{"compound": "OH-saturated Si(111), one OH per top Si", "system": "recoil ejection of Si from the surface, θ = 0° kick along the outward normal to Si, anchored by 4 Si-Si bonds, 2.92 Å below the highest atom, 1.15 nm² cell, 0 K", "method": "r2SCAN molecular dynamics", "remark": "this method missed its lab check on differences between elements' cohesive energies; it passes close to another atom", "recoil energy threshold [eV]": 13.3, "ratio of threshold recoil energy to frozen-atom removal energy": 1.47}